DFT results

- Pd3CoMn4 [Im-3m, no. 229]: DFT (r2SCAN) highest magnetic moment on any atom 3.96 μB, J_s 1.89 T, magnitude of the spin polarization at the Fermi level 7 %, energetic preference for ferromagnetism over the lowest-lying alternative ordering 52 meV per magnetic atom
- Cu3AgO2 [I4_132, no. 214], temperature: 300: Boltzmann equation in r2SCAN+U average lattice thermal conductivity at room temperature from the Boltzmann transport equation with r2SCAN+U 1.54 W/m·K, lattice thermal conductivity along the least conductive direction at room temperature (BTE, r2SCAN+U) 1.54 W/m·K, lattice thermal conductivity anisotropy κ_max/κ_min at room temperature (r2SCAN+U, BTE) 1.00, mean relative phonon linewidth at room temperature (BTE, r2SCAN+U) 5.40 %, wave-like tunneling fraction of the lattice thermal conductivity at room temperature from the Boltzmann transport equation with r2SCAN+U 26.19 %
- NiHf3O [Cmcm, no. 63]: DFT (r2SCAN) total magnetic moment per atom 0.00 μB/atom
- titanium dibromide [P6_3/mmc, no. 194]: r2SCAN+D4 bulk elastic modulus 20 GPa
- lithium chromate(V) [P2/c, no. 13]: r2SCAN+U theoretical minimum vertical gap between the valence and conduction bands 0.27 eV
- In5Ta5O4CN2F20 [P4/nmm, no. 129], gap: HSE06, wavelength: 589, thickness: 500: an independent-particle absorption spectrum (r2SCAN, shifted to HSE06's gap) theoretical energy of the absorption threshold above the fundamental gap 0.02 eV, index of refraction n for 589 nm light 1.77, birefringence at a wavelength of 589 nm 0.370
- In12Sb10S3 [R3, no. 146], temperature: 300: Boltzmann equation in PET-MAD, on a structure that the potential relaxed and DFT didn't relative coherence contribution to the lattice thermal conductivity at room temperature (BTE, machine-learned potential) 2.85 %, proportion of heat-carrying phonon scattering due to 4-phonon interactions at room temperature (Peierls-Boltzmann equation, machine-learning force field) 14.6 %, thermal-conductivity-weighted median phonon mean free path at room temperature from the BTE with a machine-learning interatomic potential 220.6 nm, a-axis lattice thermal conductivity at room temperature (BTE, machine-learned potential) 3.87 W/m·K, κ_ph,b (300 K, MLIP + BTE) 3.87 W/m·K, MLIP-based BTE lattice thermal conductivity along c at room temperature 3.90 W/m·K
- lithium aluminum telluride [I-42d, no. 122], temperature: 300: Boltzmann equation in r2SCAN+rVV10 average lattice thermal conductivity at room temperature from the Boltzmann transport equation with r2SCAN 6.24 W/m·K, lattice thermal conductivity along the least conductive direction at room temperature (dispersion-corrected r2SCAN) 5.60 W/m·K, ratio of κ_L in the most conductive direction to that in the least conductive at room temperature (Boltzmann transport, r²SCAN) 1.34, ⟨Γ/ω⟩ (phonon BTE, r2SCAN, 300 K) 1.02 %, ratio of coherence conductivity κ_c to total lattice thermal conductivity κ_L at room temperature (BTE with the r2SCAN functional) 1.53 %